Simulation summary

1. Li3Hg2In3Te8 (P-4): PBEsol average electron effective mass 0.11 m_e
2. AlBi2Ga2Sb5 (R3m): r2SCAN (remark: without LO-TO splitting) ω_max(Γ) 312 cm-1
3. MgSnP2O8 (C2/m): PBEsol G_VRH 60.14 GPa, Hill Young's modulus E_H 145.2 GPa, ν (Hill average) 0.207, polycrystalline longitudinal sound velocity 6.369 km/s, transverse elastic wave velocity in the polycrystal 3.871 km/s
4. C2GaMo4Zn (P-6m2): r2SCAN electrical resistivity at 300 K 25.7 μΩ-cm
5. Al2AsIn3Sb4 (R3m): PET-OMAD-S (machine-learned potential) ΔE_f -0.11 eV per atom
6. Ga4AlP4Sb (Imm2): PBEsol+D3(BJ) (remark: doubtful: it includes the strain energy of another functional's geometry) ΔE_f -0.28 eV per atom
7. BaCuSn (P6_3/mmc): LDA (VWN) near-Fermi-level density of states (DOS, window half-width ≈ 0.2 eV) 0.842 states/eV per atom
8. As4B4InN (R3m): PBEsol ΔE_f -0.06 eV per atom